DFT results

Within PBE0-D3(BJ)//ωB97X-D3(BJ), the reaction W(CO)5(N2)(g) + e⁻ → W(CO)4(N2)⁺(g) + CO(g) + 2e⁻ (remark: not checked against measurements) is found to have a thermochemical threshold energy at 0 K of 10.16 eV. Within r²SCAN-D4//ωB97X-D3(BJ), the gas-phase dissociative ionization e⁻ + IrCp(C2Me2)(CO) → IrCp(CO) + MeC≡CMe⁺ + 2 e⁻ (C2Me2: 2-butyne) (remark: not checked against measurements; a ground state's spin is unsure) is found to have a thermochemical threshold energy at 0 K of 11.54 eV. the gas-phase dissociative electron attachment e⁻ + AlMe3(OMe2) → AlMe3⁻ + Me2O was studied in ωB97M-V//ωB97X-D3(BJ) (remark: not checked against measurements), where its thermochemical threshold energy at 0 K equals 1.03 eV. Within CCSD(T)//ωB97X-D3(BJ), the gas-phase ion-pair formation e⁻ + NbOF → NbF⁺ + O⁻ + e⁻ (remark: not checked against measurements; some of this molecule's thresholds have a large triples correction) is found to have a thermochemical threshold energy at 0 K of 13.62 eV. the gas-phase dissociative ionization e⁻ + GeMe3(NC4H8) → GeMe3 + NC4H8⁺ (rearranged) + 2 e⁻ (ligand: pyrrolidino) was studied in ωB97M-V//ωB97X-D3(BJ) (remark: not checked against measurements), where its thermochemical threshold energy at 0 K equals 8.41 eV. Within B2GP-PLYP-D3(BJ)//ωB97X-D3(BJ), LaCl2⁻ formation by electron attachment to gas-phase LaCl2Br with loss of a neutral bromine atom (remark: not checked against measurements) is found to have a thermochemical threshold energy at 0 K of 3.39 eV. Within B2GP-PLYP-D3(BJ)//ωB97X-D3(BJ), the gas-phase ion-pair formation e⁻ + TaF5(thf) → TaF4(thf)⁺ + F⁻ + e⁻ (thf: tetrahydrofuran) (remark: not checked against measurements) is found to have a thermochemical threshold energy at 0 K of 8.97 eV. Within ωB97M-V//ωB97X-D3(BJ), the gas-phase ion-pair formation e⁻ + Cu(acac)2 → Cu(acac)⁺ + acac⁻ + e⁻ (acac: acetylacetonato) (remark: not checked against measurements) is found to have a thermochemical threshold energy at 0 K of 8.05 eV. Within PBE0-D3(BJ)//ωB97X-D3(BJ), dissociative electron ionisation of isolated PbI4 to PbI3⁺ + I + 2e⁻ (cation rearranged) (remark: not checked against measurements) is found to have a thermochemical threshold energy at 0 K of 9.37 eV. the gas-phase dissociative electron attachment e⁻ + TaCl5(OH2) → TaCl5⁻ + H2O was studied in PBE0-D3(BJ)//ωB97X-D3(BJ) (remark: not checked against measurements), where its thermochemical threshold energy at 0 K equals -1.82 eV. the gas-phase dissociative electron attachment e⁻ + GeCl2(PMe3) → GeCl2⁻ + PMe3 was studied in r²SCAN-D4//ωB97X-D3(BJ) (remark: not checked against measurements), where its thermochemical threshold energy at 0 K equals -0.31 eV. the gas-phase dissociative ionization e⁻ + RuMeCl → RuMe⁺ + Cl + 2 e⁻ was studied in ωB97M-V//ωB97X-D3(BJ) (remark: not checked against measurements; a ground state's spin is unsure), where its thermochemical threshold energy at 0 K equals 11.16 eV. Within B2GP-PLYP-D3(BJ)//ωB97X-D3(BJ), the gas-phase dissociative electron attachment e⁻ + AcOnBu → CH3CH2CH2CH2O + CH3CO⁻ (parent molecule: butyl acetate) (remark: not checked against measurements) is found to have a thermochemical threshold energy at 0 K of 3.88 eV. the gas-phase dissociative electron attachment e⁻ + Mo(NtBu)(NH2)2 → Mo(NtBu)(NH2)⁻ + NH2 was studied in r²SCAN-D4//ωB97X-D3(BJ) (remark: not checked against measurements; a ground state's spin is unsure), where its thermochemical threshold energy at 0 K equals 2.68 eV. the gas-phase dissociative electron attachment e⁻ + CoCl2(NCMe) → CoCl(NCMe) + Cl⁻ (NCMe: acetonitrile) was studied in PBE0-D3(BJ)//ωB97X-D3(BJ) (remark: not checked against measurements), where its thermochemical threshold energy at 0 K equals 0.01 eV. the gas-phase dissociative electron attachment e⁻ + GeCl2(NEtMe) → GeCl(NEtMe) + Cl⁻ was studied in ωB97M-V//ωB97X-D3(BJ) (remark: not checked against measurements), where its thermochemical threshold energy at 0 K equals -1.64 eV. the gas-phase dissociative ionization e⁻ + Sn(OMe)3 → Sn(OMe)2⁺ (rearranged) + OCH3 + 2 e⁻ was studied in CCSD(T)//ωB97X-D3(BJ) (remark: not checked against measurements), where its thermochemical threshold energy at 0 K equals 9.68 eV. the gas-phase dissociative ionization e⁻ + AlCl2(NEt2) → AlCl2⁺ + NEt2 + 2 e⁻ was studied in B2GP-PLYP-D3(BJ)//ωB97X-D3(BJ) (remark: not checked against measurements), where its thermochemical threshold energy at 0 K equals 11.80 eV. Within ωB97M-V//ωB97X-D3(BJ), the reaction AuH(g) + e⁻ → Au⁺(g) + H⁻(g) + e⁻ (remark: not checked against measurements; unsure, as CCSD(T) disagrees) is found to have a thermochemical threshold energy at 0 K of 11.10 eV. Within CCSD(T)//ωB97X-D3(BJ), the gas-phase EI fragmentation pathway MnOBr + e⁻ → MnO + Br⁺ + 2e⁻ (remark: not checked against measurements) is found to have a thermochemical threshold energy at 0 K of 14.79 eV. the gas-phase dissociative ionization e⁻ + LaHCl2 → LaCl2 + H⁺ + 2 e⁻ was studied in ωB97M-V//ωB97X-D3(BJ) (remark: not checked against measurements), where its thermochemical threshold energy at 0 K equals 16.45 eV. Within B2GP-PLYP-D3(BJ)//ωB97X-D3(BJ), the gas-phase dissociative ionization e⁻ + OsO2Cl2 → OsOCl2⁺ + O + 2 e⁻ (remark: not checked against measurements) is found to have a thermochemical threshold energy at 0 K of 14.04 eV. Within CCSD(T)//ωB97X-D3(BJ), cleavage of the ZnH–vinyl bond upon electron attachment to the isolated molecule to give the ZnH⁻ anion and C2H3 (remark: not checked against measurements) is found to have a thermochemical threshold energy at 0 K of 2.74 eV. the reaction GeCl2(g) + e⁻ → GeCl⁺(g) + Cl(g) + 2e⁻ was studied in r²SCAN-D4//ωB97X-D3(BJ) (remark: not checked against measurements), where its thermochemical threshold energy at 0 K equals 11.60 eV. the gas-phase dissociative electron attachment e⁻ + InMe2(CH2SiMe3) → InMe(CH2SiMe3) + CH3⁻ was studied in ωB97M-V//ωB97X-D3(BJ) (remark: not checked against measurements), where its thermochemical threshold energy at 0 K equals 2.69 eV. Within CCSD(T)//ωB97X-D3(BJ), the gas-phase DEA channel MoCl2(NH2) + e⁻ → MoCl2⁻ + NH2 (remark: not checked against measurements) is found to have a thermochemical threshold energy at 0 K of 1.24 eV. the gas-phase EI fragmentation pathway InCl(OH)2 + e⁻ → In(OH)2 + Cl⁺ + 2e⁻ was studied in B2GP-PLYP-D3(BJ)//ωB97X-D3(BJ) (remark: not checked against measurements), where its thermochemical threshold energy at 0 K equals 16.59 eV. Within ωB97M-V//ωB97X-D3(BJ), the gas-phase dissociative electron attachment e⁻ + SiMe3(Me-amd) → SiMe2(Me-amd)⁻ (rearranged) + CH3 (Me-amd: N,N'-dimethylacetamidinato) (remark: not checked against measurements) is found to have a thermochemical threshold energy at 0 K of 2.78 eV. the gas-phase dissociative electron attachment e⁻ + GaMe(vinyl) → Ga(vinyl)⁻ + CH3 was studied in r²SCAN-D4//ωB97X-D3(BJ) (remark: not checked against measurements), where its thermochemical threshold energy at 0 K equals 1.12 eV. the reaction AlH2(OH)(g) + e⁻ → AlH(OH)⁺(g) + H(g) + 2e⁻ was studied in r²SCAN-D4//ωB97X-D3(BJ) (remark: not checked against measurements), where its thermochemical threshold energy at 0 K equals 10.64 eV. Within PBE0-D3(BJ)//ωB97X-D3(BJ), the gas-phase ion-pair formation e⁻ + Hf(OMe)4(NHMe2) → Hf(OMe)4⁻ + HNMe2⁺ + e⁻ (remark: not checked against measurements) is found to have a thermochemical threshold energy at 0 K of 9.45 eV. Within CCSD(T)//ωB97X-D3(BJ), dissociative ionization of gaseous BiH by electron impact to give Bi + H⁺ + 2 e⁻ (remark: not checked against measurements) is found to have a thermochemical threshold energy at 0 K of 15.72 eV.